## BrCl (Cm)
PET-OMat-S+D3(BJ) (machine-learned potential) results
mean atomic volume: 31.9 Å³/atom

## InBPSb (Pmm2, #25)
HSE12s results
calculated energy gap: 0.00 eV

## Sc2Au3Zn (P-3m1)
rev-vdW-DF2 results
mean density of states in a window of roughly ±0.2 eV centred on E_F: 0.574 states/eV per atom

## Au4AgIn (C2/m), -1.6% uniaxial strain along [001]
hybrid DFT (HSE06) results
mean atomic volume: 18.1 Å³/atom

## Na2AcYTe3S (Pm, #6)
DFT (r2SCAN) results
mean atomic volume: 32.8 Å³/atom

## AgHg2AlSe2S2 (Cm, #8)
hybrid DFT (HSE06) results
calculated lowest direct bandgap: 0.930 eV

## Pr2Zr2O5S2 (I4/mmm, #139)
MACE-MPA-0 (machine-learned potential) results
remark: without LO-TO splitting
highest-frequency Γ mode without LO–TO splitting: 830 cm⁻¹

## ordered MgS0.2Se0.8 (Immm, #71), pressurized to 2 GPa
DFT (r2SCAN) results
mean atomic volume: 19.3 Å³/atom